We ran SevenNet-0+D3(BJ) (machine-learned potential) on SnGeS2Se2 [Cm] (remark: without LO-TO splitting) and found that its ω_max(Γ) is 291 cm^-1.
When the (101) surface of Sr3Co2O4Cl2 [I4/mmm] (7.6 Å film) is calculated with DFT-r2SCAN (remark: doubtful), the WF is 3.73 eV.
When Pd substituting for Ru (next to 3 Ga, 5 Nb and 6 Ru) in Nb3Ru4Ga [R-3m] (6.25% Pd) is calculated with DFT-PBEsol, the density of states N(E) averaged over approximately E_F ± 0.4 eV is 0.699 states/eV per atom.
We ran vdW-DF2 on Rh2Al5 [P63/mmc] (remark: doubtful: it includes the strain energy of another functional's geometry) and found that its heat of formation is -0.70 eV/atom.
When K2Pd3Te4 [Fmmm] is calculated with MACE-MPA-0 (machine-learned potential), the Hill shear modulus is 4.61 GPa, the VRH-averaged elastic modulus E is 12.79 GPa, the Poisson's ratio (Voigt–Reuss–Hill average) is 0.386, the polycrystalline longitudinal sound velocity is 2.130 km/s, the isotropic aggregate V_S is 0.918 km/s and the Debye temperature from elastic constants is 98.73 K.
We ran DFT-PBEsol on the (100) Fe4Pt2Pd2Ni surface [C2/m] (21.5-Å-thick slab) and found that its WF is 4.59 eV.
When the (110) VAu8 surface [I4/mmm] (18.5-Å-thick slab) is calculated with DFT-PBEsol (remark: not the ground state), the surface formation energy is 1.06 J m-2.
When the (10-10) Pb3Sn3S2Se4 surface [P-3m1] (3.6-Å-thick slab) is calculated with DFT-PBEsol, the surface formation energy is 0.49 J m-2.
When NaLuSe2 [R-3m] is calculated with HSE12, the calculated band gap is 3.05 eV.
We ran DFT-PBEsol on neutral v_Pd (next to 12 Pd) in Pd7Ge [Fm-3m] (supercell of 32 atoms, under palladium-rich conditions) and found that its E_form is 1.46 eV.
When neutral Si_Au in Mn4AuSiC2 [P-6m2] (supercell size: 32 atoms, reference: pure elements) is calculated with r2SCAN+rVV10, the E_form is 0.41 eV.
We ran PET-OMAD-S (machine-learned potential) on Zr3Ti2TaN6 [C2/m] and found that its bulk modulus K is 252 GPa.
We ran LAK on Sr2Mg2GaSn [Pmc21] and found that its density of states N(E) averaged over approximately E_F ± 0.4 eV is 0.456 states/eV per atom.
When a film with its surfaces parallel to the (001) planes of NiCu3 (~13 Å thick ({10-10} of the parent hexagonal lattice), outermost Cu replaced by Fe) is calculated with DFT-r2SCAN, the WF is 4.33 eV.
When a neutral Al-on-I antisite (next to 5 La) in La3Al2I2 [P-1] (28-atom cell) is calculated with DFT-r2SCAN, the density of states N(E) averaged over approximately E_F ± 0.4 eV is 0.682 states/eV per atom.
We ran DFT-HSE06 on the (100) Be2Nd2SiO7 surface [P-421m] (3.7-Å-thick slab) and found that its valence band maximum below the vacuum level is 6.56 eV.